Simulation summary

We ran SevenNet-0 (machine-learned potential) on CaSc2HfO6 (space group P4/mmm) and found that its V/N is 13 A^3/atom.